First-principles data

formula & space group & system & functional & result & lab value \\
\hline
MnCo & Pmma & +1% biaxial strain in the (001) plane & optB88-vdW & computed energy band gap 0.00 eV & - \\
BaPtSb2 & P2/m & - & r²SCAN & λ 0.154; electron mean free path at room temperature 22.83 nm & - \\
TaF2Cl2 & P2/c & at 4.5 GPa & r²SCAN+rVV10 & lattice parameter along the a axis 3.980 Å; lattice parameter b 7.996 Å; cell parameter along the c axis 5.116 Å; theoretical density 5.912 g/cm^3; mean NN distance 2.117 Å; average Ta-site bond length (6 nearest neighbors) 2.138 Å & - \\
WNbCSn & P$\bar{3}$m1 & - & GGA-PBEsol & atomic volume 15.0 Å³/atom & - \\
Ca4CoCuAg2N2 & I4/mmm & on the lattice of Sr4CoCuAg2N2 & vdW-DF-cx & net spin moment 0.11 μ_B/atom & - \\
Ga$_2$AlMo$_3$Sb$_3$ & Fmm2 & ε$_{biax}$ = -2.4% in the (100) plane & PBEsol+DMFT & maximum dynamically screened moment of a d shell in the paramagnetic state 0.076 μ_B; largest unscreened (instantaneous) d-shell local moment 1.711 μ_B; quasi-particle mass in units of the bare band mass 1.083 & - \\
ordered Mg$_{0.5}$Hg$_{0.25}$Zn$_{0.25}$S & P3m1 & - & WC & computed direct gap E$_g$,dir 1.108 eV & - \\
Pd$_4$Si & Cmmm & - & GGA-PBEsol & average DOS within approximately ±0.2 eV of the Fermi level 0.438 states/eV per atom; modulus of rigidity (Hill average) 60.85 GPa; VRH Young's modulus 164.8 GPa; direction-averaged Drude plasma frequency 5.294 eV; ρ$_{0λ}$ averaged over transport directions 11.54 10⁻¹⁶ Ω m²; ν$_{VRH}$ 0.354 & Pd4Si (amorphous): shear modulus 35.5 GPa (293 K), Young's modulus 88 GPa, Poisson's ratio 0.4 \\